Computed values

formula & space group & system & measured & theory & result \\
\hline
Ti2N2O & I4/mmm & - & - & DFT-HSE06 & calculated smallest direct gap 2.146 eV \\
Al3GaP3Sb & Cm & at 2 GPa & - & DFT-PBEsol & calculated smallest direct gap 0.313 eV \\
Y3Tl3ZrTe8 & R-3m & - & - & DFT (LDA) & calculated smallest direct gap 0.173 eV \\
Al2LiNaTe4 & I-4 & - & - & DFT-HSE06 & calculated smallest direct gap 3.293 eV \\
HfSn2GeN4 & Cm & - & - & CAM-B3LYP & calculated smallest direct gap 5.140 eV \\
InGa2BP4 & Pm & - & - & DFT (LDA) & calculated smallest direct gap 0.501 eV \\
LaCuSnS3 & Ama2 & - & - & r2SCANh+SOC & calculated smallest direct gap 2.383 eV \\
TiZnO3 & Cmc2_1 & - & TiZnO3 (R-3): band gap = 3.06 eV & HISS & calculated smallest direct gap 4.858 eV; hole mass (harmonic mean over directions) 1.560 m_e \\